Calculated properties

formula & case & theory & remark & result \\
\hline
gaseous Ta(NtBu)H2 & name: (tert-butylimido)dihydridotantalum & r²SCAN-D4//ωB97X-D3(BJ) & not checked against measurements; a ground state's spin is unsure & electron affinity E(optimized neutral) − E(optimized anion) 0.84 eV; VDE of the anion 1.20 eV \\
Al-terminated C2/m CuAl(001) under a thin melt-quenched Al2O3 layer & layer of 51 atoms per nm², mean of 2 samples, cut with its top layer 0.22 Å above the next (Al) layer, termination variant 1, 146 Å² surface cell, cell with β = 125° & PBEsol + Boltzmann transport & the same calculation in r2SCAN missed its lab check on pure metals; a learned potential made the layer; the bare face reconstructs in this cell & fraction of drift momentum lost in surface scattering, 1 - p (0 if specular) 0.775; current-direction-averaged slope of film resistivity versus inverse thickness per surface, thick-film limit 17.97 μΩ cm nm; thickness-normalised excess resistivity Δρ·d for one surface of a thick film, current in the [010] direction 14.02 μΩ cm nm; thickness-normalised excess resistivity Δρ·d for one surface of a thick film, current in the [100] direction 21.90 μΩ cm nm \\
the product complex of the gas-phase ligand exchange Hf(CH3O)4 + Si2H6 → HfH(CH3O)3 + CH3OSiH2SiH3 & singlet & ωB97X-D3(BJ) & - & d(Hf–O) for the bond broken by the reaction 2.22 Å; Mayer bond order (MBO) of the Hf–O bond cleaved during the reaction 0.36; d(Si–H) for the bond broken by the reaction 4.24 Å; Mayer bond order (MBO) of the Si–H bond cleaved during the reaction 0.00; d(Hf–H) for the bond formed by the reaction 1.88 Å; MBO(Hf–H) for the bond formed during the reaction 0.97 \\
cubic BP & B-site Cu & DFT (r2SCAN) & - & Bader charge on Cu for defect charge state q = +1 0.18 e; Bader charge on Cu for defect charge state q = 0 0.12 e; Bader charge on Cu for defect charge state q = -2 0.05 e \\
unsupported 3-cation-layer ZrO₂ (101) slab cleaved from the monoclinic P21/c phase & bare & r²SCAN+rVV10 & not checked against measurements; it may have no barrier to the lower form; only metastable & surface energy per unit area (mean of both faces) 2.13 J m-2; energy above the bulk monoclinic (P21/c) polymorph 1843.7 meV per cation; E_rel with respect to the lowest minimum located for this film 413 meV per cation; abs. face-to-face vacuum-level offset 0.01 eV \\
amorphous SiO₂ with 4.1×10¹⁴ OH/cm² & reaction [C4H12NSi]* + Ru(acac)2(CO)2 → [C4H12NSi]Ru(acac)2(CO)* + CO (Ru(acac)2(CO)2 = bis(acetylacetonato)dicarbonylruthenium) at a full inhibitor layer of bis(dimethylamino)dimethylsilane (bound by SiMe2(NMe2)2 + H* → SiC4H12N* + C2H7N; 2.1 per nm²), less one molecule per cell,, 1.45 nm² cell & r²SCAN+rVV10 & one patch of a glass that a learned potential made; the reference layer relaxed to a lower form; the slab has a lower form & dTS(Ru–N), reacting atoms 2.21 Å; dTS(Ru–C), reacting atoms 2.54 Å \\
thermally driven ALD of Rh on Rh(211) with rhodium 2,4-pentanedionate, Rh(C5H7O2)3, followed by Al(CH₃)₃ & doses: 10 Pa for 2 s then 100 Pa for 10 s, with 5 s purges, acac: acetylacetonate & a mean-field microkinetic model on RPBE//rev-vdW-DF2 (worse than guessing on published processes) & this model missed its lab check; every site acts as a step edge in the model; the model has no sink for the precursor's carbon, so any that stays limits growth; saturation is unsure, as dense layers rebuild the surface; no growth of Rh, with solid RhAl favoured; that may be false, as this functional puts deposition too far uphill & net Rh atom uptake per ALD cycle at 300 °C 0.00 atoms/nm² \\
Ge(100)-(2×1):H, one H per surface dimer atom & reaction Ge-H* + TiCl4 → Ge-TiCl3* + HCl (ligand exchange on a hydrogen-ended surface), 1.28 nm² cell & transition-state theory on r²SCAN+rVV10 & not checked against measurements & base-10 logarithm of the per-site rate (s⁻¹, per free site) of barrier crossing from the gas at 1 Torr and 100 °C -10.4; base-10 logarithm of the per-site rate (s⁻¹, per free site) of barrier crossing from the gas at 1 Torr and 200 °C -7.8; base-10 logarithm of the per-site rate (s⁻¹, per free site) of barrier crossing from the gas at 1 Torr and 300 °C -6.1; base-10 logarithm of the per-site rate (s⁻¹, per free site) of barrier crossing from the gas at 1 Torr and 400 °C -4.9; common logarithm of the rate constant in s⁻¹ for the adsorbed reactant to cross the barrier at 100 °C -4.3; common logarithm of the rate constant in s⁻¹ for the adsorbed reactant to cross the barrier at 200 °C -0.7 \\